| Compound | Symmetry | System | Method | Remark | Result |
|---|---|---|---|---|---|
| exchange reaction Sn(C2H5)Cl(g) + Zn(C2H5)2(g) → Sn(C2H5)2(g) + Zn(C2H5)Cl(g) | - | - | collision-limit rate theory on PBE0-D3(BJ)//ωB97X-D3(BJ) | not checked against measurements; no saddle was found, and the real rate may be far lower | log10 of an upper limit on the rate constant (cm³ molecule⁻¹ s⁻¹) at 100 °C in the high-pressure limit -10.3; log10 of an upper limit on the rate constant (cm³ molecule⁻¹ s⁻¹) at 200 °C in the high-pressure limit -10.3; log10 of an upper limit on the rate constant (cm³ molecule⁻¹ s⁻¹) at 300 °C in the high-pressure limit -10.3; log10 of an upper limit on the rate constant (cm³ molecule⁻¹ s⁻¹) at 400 °C in the high-pressure limit -10.3 |
| uncoated GaN(10-10) substrate | - | ordered monolayer of the thiol C6H6S (R-SH → RS* + H*, R = phenyl, H* on a surface anion), 3.04 molecules per nm², 1 per cell | rev-vdW-DF2 | - | mean number of adsorbate–substrate bonds 1 per molecule; molecule–substrate bond length d(S–Ga) 2.28 Å |
| 4H-SiC(0001), with one H on each top Si atom, after adsorbing 12.2 H per nm² | - | 0.98 nm² cell | HSE06//r2SCAN+rVV10 | a rebuilt layer, which a real surface needn't reach; on the hexagonally stacked one of this polytype's two terraces; r2SCAN+rVV10 missed its lab check on level shifts | modification-induced vacuum level shift, measured against the potential deep inside the slab -0.54 eV |
| in-plane migration of the substitutional S plus Al-site vacancy pair along the Σ3 (112)[1-10] symmetric tilt boundary of RuAl with the CsCl structure | - | - | RPBE | not checked against measurements; the defect's lowest form includes an antisite, and might come apart; a lower path may exist | migration energy along [1-10] 2.29 eV; migration energy along [11-1] 3.23 eV |
| Ir(CH2CHCH2)3(ads) on O-precovered Ir(111) with an O areal density of 7.4 × 10^14 cm⁻² | - | 1.61 nm² cell | rev-vdW-DF2 | this method missed its lab check on clean surfaces | E_ads (negative if bound) -1.29 eV |
| Ta5N6 | P63/mcm, No. 193 | N-site Ru | PBEsol on r2SCAN geometries | not checked against measurements | solution energy of Ru relative to bulk Ru and N2 4.58 eV |
| hydroxylated m-HfO2(-111), OH_t = 2.3 nm⁻² and OH_br = 2.3 nm⁻² (t = terminal, br = bridging) | - | reaction O-H* + O-Hf(NMe2)3* → (O)2Hf(NMe2)2* + HNMe2 (later ligand exchange; following O-H* + Hf(NMe2)4 → O-Hf(NMe2)3* + HNMe2; the grafted Hf is bonded to two O of the surface), 1.31 nm² cell | rev-vdW-DF2//r2SCAN+rVV10 | r2SCAN+rVV10 missed its lab check on barriers; the path ends above the lowest product, and the step's own rise may be far lower | overall activation energy, largest rise from any state to a later one, with desorption included 1.58 eV |
| MgZnO2 (Pmc21) with 6.25% of the Mg sites occupied by Si (1.3×10²¹ cm⁻³) | - | ordered alloy, periodic array of neutral dopants, at the undoped r2SCAN lattice | r²SCAN | not checked against measurements | direction-averaged linear strain of the lattice at zero stress 0.227 %; lattice strain along a if the cell were freed -0.046 %; relaxed-cell strain along b 0.149 %; (c − c₀)/c₀ expected on cell optimisation 0.578 %; Δa/a per unit doping concentration 1.71 Å3; calculated strain-only band gap change ΔE_g on doping -0.031 eV |